First-principles data

| Formula | Functional | Result |
|---|---|---|
| NV defect (q = −1) in (0, +2, −2)%-strained diamond with Ge in each of two side positions | PBE (216 sites) | zero-field splitting D 2470 MHz; dipolar coupling b of ¹³C at C1 23.3 MHz |
| NV⁻ defect with C(side) and Sn(back) in 3C-SiC strained by (+0.5, +0.5, 0)% | PBE spin-spin tensor | zero-field splitting D 1125 MHz; rhombic splitting E 696 MHz |